r2SCAN meta-GGA gives tetragonal Ti<sub>5</sub>Se<sub>4</sub>(101) surface [No. 87] (9.7 Å thick) a surface energy per unit area of 1.4 J/m².